Simulation summary

La2PtCu3Al4 [P-4m2], Tl at the Al position (site 2 of 3), 1 in every 16 substituted / rev-vdW-DF2 / density of states within about 0.4 eV of the Fermi energy 0.641 states/eV per atom
MnIr3 [Pm-3m] / r²SCAN / net magnetization 0.6 μB/atom
HgPF6Br [P1], atomically thin sheet, 1L / HSE12+SOC (remark: doubtful) / electron affinity χ 7.1 eV
ZrNbTi6Si8 [P2/m], neutral Ti vacancy (site 1 of 4), supercell size: 32 atoms, reference: pure elements / PET-OMat-S (machine-learned potential) / E_form 2.0 eV